DFT results

formula, space group, system, theory, remark, electron band mass [m₀]
Ag2GeO2, No. 15, uniaxial [001] strain of +1%, DFT (PBEsol), -, 0.82
Al3P2As, No. 44, constrained to the Ga3P2As lattice, DFT (PBEsol), doubtful, 0.31